DFT results

PBEsol, Reuss's bound at 300 K gives Zr₃Nb₂Si₃B [P6₃/mcm] a PBEsol Reuss bulk modulus K_R at 300 K of 172.9 GPa.